Q: What does HSE give for the ZnSnAs2(100)/InAs(100) interface, fit 3 (remark: not checked against measurements)?
A: The valence-band edge of ZnSnAs2 above that of InAs is 0.14 eV and the conduction-band edge of ZnSnAs2 above that of InAs is 0.51 eV.

Q: What does r2SCAN+rVV10 with HSE06 band edges give for the rhombohedral Al2O3(01-12)/AlF3(01-12) interface?
A: The valence-band edge of Al2O3 above that of AlF3 is 2.19 eV and the conduction-band edge of Al2O3 above that of AlF3 is -0.36 eV.

Task: estimate the r2SCAN+rVV10 with HSE06 band edges result for the Pr2O2Se(01-11)/Ba3P4(010) interface (remark: 4f levels left out).
Answer: valence-band edge of Pr2O2Se above that of Ba3P4 -1.08 eV and conduction-band edge of Pr2O2Se above that of Ba3P4 0.85 eV

Task: estimate the r2SCAN+rVV10 with HSE06 band edges result for the ZnSe(110)/ZnGeP2(101) interface.
Answer: valence-band edge of ZnSe above that of ZnGeP2 -0.45 eV and conduction-band edge of ZnSe above that of ZnGeP2 0.03 eV

Q: What does r2SCAN+rVV10 give for the InSb(100)/CdTe(100) interface, fit 2?
A: The valence-band edge of InSb above that of CdTe is 0.39 eV.
As measured, the interface of InSb with CdTe has a valence band offset of 0.87 eV (in size).

Task: estimate the r2SCAN+rVV10 with HSE06 band edges result for F-43m CdTe(110) on F-43m CdS(110).
Answer: valence-band edge of CdTe above that of CdS 0.86 eV and conduction-band edge of CdTe above that of CdS 0.05 eV
As measured, the interface of CdTe with CdS has a valence band offset of 0.94 eV (in size) and a conduction band offset of 0.03 eV (CdTe's edge is the higher, approximate, actual solar-cell interface).

Q: What does r2SCAN+rVV10 with HSE06 band edges give for the Bi2Al4O9(100)/Ge(110) interface?
A: The valence-band edge of Bi2Al4O9 above that of Ge is -2.80 eV and the conduction-band edge of Bi2Al4O9 above that of Ge is 0.39 eV.

Q: What does r2SCAN+rVV10 with HSE06 band edges give for Pnma SnS(100) on F-43m BeTe(110)?
A: The valence-band edge of SnS above that of BeTe is 0.62 eV and the conduction-band edge of SnS above that of BeTe is -0.54 eV.

Task: estimate the r2SCAN+rVV10 with HSE06 band edges result for the PbTe(110)/CsCl(110) interface.
Answer: valence-band edge of PbTe above that of CsCl 2.56 eV

Q: What does r2SCAN+rVV10 with HSE06 band edges give for the MgSiAs2(001)/Cu2CdGeSe4(001) interface?
A: The valence-band edge of MgSiAs2 above that of Cu2CdGeSe4 is 0.65 eV and the conduction-band edge of MgSiAs2 above that of Cu2CdGeSe4 is 1.57 eV.

Q: What does r2SCAN+rVV10 with HSE06 band edges give for the BaMg2P2(0001)/HfS2(0001) interface?
A: The valence-band edge of BaMg2P2 above that of HfS2 is 1.42 eV and the conduction-band edge of BaMg2P2 above that of HfS2 is 1.33 eV.

Q: What does r2SCAN+rVV10 with HSE06 band edges give for Fd-3m ZnAl2O4(110) on F-43m LiAlSi(110)?
A: The valence-band edge of ZnAl2O4 above that of LiAlSi is -4.24 eV and the conduction-band edge of ZnAl2O4 above that of LiAlSi is 1.34 eV.

Task: estimate the r2SCAN+rVV10 with HSE06 band edges result for the GaS(0001)/SmSI(0001) interface (remark: 4f levels left out).
Answer: valence-band edge of GaS above that of SmSI 0.63 eV and conduction-band edge of GaS above that of SmSI -0.27 eV

Task: estimate the r2SCAN+rVV10 with HSE06 band edges result for the AlF3(01-12)/InSe(0001) [P-6m2] interface.
Answer: valence-band edge of AlF3 above that of InSe -7.78 eV and conduction-band edge of AlF3 above that of InSe 1.86 eV

Task: estimate the r2SCAN+rVV10 with HSE06 band edges result for P2/c NiWO4(010) on P41212 TeO2(101).
Answer: valence-band edge of NiWO4 above that of TeO2 0.10 eV and conduction-band edge of NiWO4 above that of TeO2 -0.14 eV

Q: What does r2SCAN+rVV10 with HSE06 band edges give for the Rh2O3(001)/Sc2O3(110) interface?
A: The valence-band edge of Rh2O3 above that of Sc2O3 is 1.14 eV and the conduction-band edge of Rh2O3 above that of Sc2O3 is -1.99 eV.

Q: What does r2SCAN+rVV10 give for the CdSiAs2(110)/AgGaS2(110) interface, fit 2 (remark: this method missed its lab check)?
A: The valence-band edge of CdSiAs2 above that of AgGaS2 is 0.85 eV and the conduction-band edge of CdSiAs2 above that of AgGaS2 is 0.38 eV.

Q: What does r2SCAN+rVV10 with HSE06 band edges give for the CuPN2(100)/MgB4(100) interface?
A: The valence-band edge of CuPN2 above that of MgB4 is -2.01 eV and the conduction-band edge of CuPN2 above that of MgB4 is 0.60 eV.

Task: estimate the r2SCAN+rVV10 with HSE06 band edges result for P-43m Cu3NbS4(110) on P-4m2 Ga2AsP(112) [zincblende (110)].
Answer: valence-band edge of Cu3NbS4 above that of Ga2AsP -1.03 eV and conduction-band edge of Cu3NbS4 above that of Ga2AsP -0.21 eV

Q: What does r2SCAN+rVV10 with HSE06 band edges give for the BaSnF6(10-10)/BaTe(100) interface?
A: The valence-band edge of BaSnF6 above that of BaTe is -6.67 eV and the conduction-band edge of BaSnF6 above that of BaTe is -0.96 eV.

Task: estimate the r2SCAN+rVV10 with HSE06 band edges result for the Ca2Si(100)/MgO(100) interface.
Answer: valence-band edge of Ca2Si above that of MgO 4.31 eV and conduction-band edge of Ca2Si above that of MgO -1.71 eV

Q: What does r2SCAN+rVV10 with HSE06 band edges give for I-42m Cu2CdSnS4(001) on Pbca PdS2(001)?
A: The valence-band edge of Cu2CdSnS4 above that of PdS2 is -0.06 eV and the conduction-band edge of Cu2CdSnS4 above that of PdS2 is 0.11 eV.

Q: What does r2SCAN+rVV10 with HSE06 band edges give for the WSe2(0001)/Na2S5(110) interface?
A: The valence-band edge of WSe2 above that of Na2S5 is 0.20 eV and the conduction-band edge of WSe2 above that of Na2S5 is -1.16 eV.

Q: What does r2SCAN+rVV10 with HSE06 band edges give for Fm-3m PbS(111) on Pmn21 Cu3AsS4(010)?
A: The valence-band edge of PbS above that of Cu3AsS4 is 0.90 eV.